Computed values

With r2SCAN meta-GGA, we obtain for Al2 Nb2 Zr1 in #127 a Zr-site Vzz of 3.35 ×10²¹ V/m², an EFG asymmetry parameter η at the Zr site of 0.00, a magnitude of CQ(Zr) of 14.3 MHz, a position of the highest-frequency peak in the zirconium NQR spectrum of 4.28 MHz, a Nb-site Vzz of -7.41 ×10²¹ V/m² and an EFG asymmetry parameter η at the Nb site of 0.37. With r2SCAN meta-GGA, we obtain for Cr1 Ge1 Mn3 in #8 a Cr-site Vzz of -2.96 ×10²¹ V/m², an EFG asymmetry parameter η at the Cr site of 0.59, a magnitude of CQ(Cr) of 10.7 MHz, a position of the highest-frequency peak in the chromium NQR spectrum of 5.68 MHz, a Ge-site Vzz of 1.95 ×10²¹ V/m² and an EFG asymmetry parameter η at the Ge site of 0.03. Calculations on Ag1 Cs2 Se6 in #2 with r²SCAN+rVV10 yield a Cs-site Vzz of -3.22 ×10²¹ V/m², an EFG asymmetry parameter η at the Cs site of 0.81, a magnitude of CQ(Cs) of 0.267 MHz, a position of the highest-frequency peak in the cesium NQR spectrum of 0.053 MHz, an Ag-site Vzz of 13.2 ×10²¹ V/m² and an EFG asymmetry parameter η at the Ag site of 0.36. Calculations on Mo2 Nb3 Ti2 in #12 with r2SCAN meta-GGA yield a Ti-site Vzz of -0.63 ×10²¹ V/m², an EFG asymmetry parameter η at the Ti site of 0.37, a magnitude of CQ(Ti) of 3.77 MHz, a position of the highest-frequency peak in the titanium NQR spectrum of 0.797 MHz, a Mo-site Vzz of 4.28 ×10²¹ V/m² and an EFG asymmetry parameter η at the Mo site of 0.32. With r²SCAN+rVV10, we obtain for Ba1 Bi1 Pd1 Sb1 in #63 a Sb-site Vzz of 33.7 ×10²¹ V/m², an EFG asymmetry parameter η at the Sb site of 0.65, a magnitude of CQ(Sb) of 442 MHz and a position of the highest-frequency peak in the antimony NQR spectrum of 124 MHz. Calculations on Cr1 In1 O3 in #62 with r²SCAN+U yield an In-site Vzz of -9.46 ×10²¹ V/m², an EFG asymmetry parameter η at the In site of 0.48, a magnitude of CQ(In) of 177 MHz, a position of the highest-frequency peak in the indium NQR spectrum of 28.9 MHz, a Cr-site Vzz of 2.33 ×10²¹ V/m² and an EFG asymmetry parameter η at the Cr site of 0.24. With r2SCAN meta-GGA, we obtain for FeCu4Au5 in P4/mmm a Fe-site Vzz of 7.04 ×10²¹ V/m² and an EFG asymmetry parameter η at the Fe site of 0.00. Calculations on Ba2 O6 Sc1 W1 in #12 with r²SCAN+U yield a Sc-site Vzz of 0.83 ×10²¹ V/m², an EFG asymmetry parameter η at the Sc site of 0.37, a magnitude of CQ(Sc) of 4.43 MHz and a position of the highest-frequency peak in the scandium NQR spectrum of 0.936 MHz. With r²SCAN+rVV10, we obtain for La4 Sb3 Te1 in #139 a Te-site Vzz of 0.58 ×10²¹ V/m² and an EFG asymmetry parameter η at the Te site of 0.00. With r²SCAN+rVV10, we obtain for Au3 Bi2 Cs3 in #166 a Bi-site Vzz of 6.70 ×10²¹ V/m², an EFG asymmetry parameter η at the Bi site of 0.00, a magnitude of CQ(Bi) of 68.4 MHz and a position of the highest-frequency peak in the bismuth NQR spectrum of 11.4 MHz. With r²SCAN+U, we obtain for Mg2 Mo1 Na3 O6 in #12 a Mg-site Vzz of 0.66 ×10²¹ V/m², an EFG asymmetry parameter η at the Mg site of 0.81, a magnitude of CQ(Mg) of 3.19 MHz, a position of the highest-frequency peak in the magnesium NQR spectrum of 0.870 MHz, a Mo-site Vzz of 6.89 ×10²¹ V/m² and an EFG asymmetry parameter η at the Mo site of 0.33. Calculations on As6 Hf4 O24 Sr1 in #148 with r2SCAN meta-GGA yield a Sr-site Vzz of -12.2 ×10²¹ V/m², an EFG asymmetry parameter η at the Sr site of 0.00, a magnitude of CQ(Sr) of 89.9 MHz, a position of the highest-frequency peak in the strontium NQR spectrum of 15.0 MHz, an As-site Vzz of -2.03 ×10²¹ V/m² and an EFG asymmetry parameter η at the As site of 0.77.